Task: estimate the r²SCAN result for Mg2Ir3Si (R-3m).
Answer: net magnetization 0.00 μB/atom

Q: What does r²SCAN give for TmFe2Al (Pmma)?
A: The mass density is 7.63 g/cm3, the energy relative to competing phases is 2 meV/atom and the D(E_F) is 0.50 per eV per atom.

Task: estimate the r²SCAN result for the (113) facet of Mo3CoB3 (Cmcm) (no spin).
Answer: E_surf 3.23 J/m2

Q: What does r²SCAN give for BaCa2Al2Si2 (Immm)?
A: The B_0 is 49 GPa.

Q: What does r²SCAN+rVV10 give for the (103) facet of MgSb2 (Immm)?
A: The E_surf is 0.42 J/m2.

Q: What does r²SCAN give for the (012) surface of CaNi2O3(O2) (Pmmn) (remark: may be polar)?
A: The E_surf is 0.84 J/m2.

Q: What does r²SCAN give for LiNiMnO4 (Imma)?
A: The E_f is -1.81 eV per atom.

Q: What does r²SCAN give for ordered Sr0.8Ca0.2O (I4/m)?
A: The E_f is -3.00 eV per atom.

Q: What does HSE06 give for ordered Ge0.75Si0.25O2 (P3_221)?
A: The computed lowest direct bandgap is 5.88 eV and the computed E_g^SOC is 5.85 eV.

Task: estimate the r²SCAN+rVV10 result for La4Si2I (R-3m).
Answer: B_0 36 GPa

Q: What does a fit to the RPA's screening (on r²SCAN's bands) give for PbMg7Zn16S24 (Pm)?
A: The inverse screening radius is 1.24 Å⁻¹.

Task: estimate the G0W0@r²SCAN, before the exciton result for ordered Hf0.25Zr0.75O2 (P1).
Answer: computed G₀W₀ quasiparticle gap (excitonic effects neglected) 5.89 eV

Task: estimate the r²SCAN+rVV10 result for GaSe2 (P-1).
Answer: computed energy band gap 0.73 eV

Q: What does PBEsol give for HfTi4N4 (I4/m)?
A: The E_f is -1.76 eV per atom.

Q: What does r²SCAN+rVV10 give for YRuGa3 (Pm-3m)?
A: The elongation of the equilibrium crystal habit is 1, the equilibrium crystal shape (ECS) flatness is 1, the ⟨γ⟩_Wulff is 1.734 J/m2, the ΔE_f (5 nm particle) is -0.414 eV per atom and the particle sphericity from the Wulff construction is 0.98.

Task: estimate the r²SCAN result for LiLa2IrO6 (P21/c).
Answer: mass density 7.73 g/cm3, energy relative to competing phases -37 meV/atom and energy of cohesion 5.93 eV per atom

Task: estimate the r²SCAN+U result for Rh2O3(II)-type Fe2O3 (Pbcn).
Answer: computed energy band gap 2.13 eV
Experiment gives Fe2O3 (hematite, R-3c) a band gap of 2.2 eV.

Task: estimate the HSE06 result for Sr8Ga8O19 (Cm).
Answer: E_f -2.34 eV per atom

Q: What does r²SCAN give for the (011) facet of SrLuCuS3 (Cmcm)?
A: The E_surf is 0.59 J/m2.

Task: estimate the DD-r²SCANH with spin-orbit coupling result for ScIn3S6 (R-3).
Answer: computed energy band gap 2.47 eV

Task: estimate the r²SCAN result for the (010) facet of HoNiAl4 (Cmcm) (remark: on (010), S next to Ho, H to Al and Ho).
Answer: r2SCAN energy of H2S fragments coadsorbed on neighboring sites -1.79 eV

Task: estimate the r²SCAN+rVV10 result for Hf2TcIn (P4/mmm).
Answer: mass density 12.35 g/cm3, energy relative to competing phases -12 meV/atom, energy of cohesion 6.13 eV per atom and D(E_F) 0.22 per eV per atom

Task: estimate the r²SCAN result for Cu8Ga7MoO16 (P1).
Answer: E_f -1.28 eV per atom

Q: What does HSE06 give for ZrSi53 (F-43m)?
A: The computed energy band gap is 1.20 eV.

Task: estimate the r²SCAN result for KIn(CN)4 (I4_1/a).
Answer: average volume per atom 20.0 Å³ per atom

Task: estimate the r²SCAN result for the (100) facet of Zn3Ga2Se6 (C2).
Answer: E_surf 0.47 J/m2

Task: estimate the LDA result for Ca at infinite dilution in Hf3ZrN (Cm).
Answer: solution energy of Ca 1.30 eV, enthalpy of dissolution per Ca atom at saturation 1.30 eV and ΔV per Ca atom 5.1 Å3

Q: What does r²SCAN give for cesium metaphosphate (Pnma)?
A: The E_f is -2.44 eV per atom.
In the lab, CsPO3 (phase not stated) shows a formation enthalpy of -296.7 kcal/mol (298 K).

Q: What does r²SCAN give for Mn2Fe3Al3 (Cm) (no spin)?
A: The average volume per atom is 11.6 Å³ per atom.

Task: estimate the r²SCAN+U result for Ba3VO5 (P4/ncc).
Answer: surface oxygen vacancy formation energy 4.24 eV

Q: What does r²SCAN give for TiRhSi (Pnma)?
A: The mass density is 6.91 g/cm3, the energy relative to competing phases is -87 meV/atom, the energy of cohesion is 5.94 eV per atom and the D(E_F) is 0.85 per eV per atom.

Task: estimate the r²SCAN result for the (100) facet of CrNi12Zn3 (P4/mmm).
Answer: E_surf 2.27 J/m2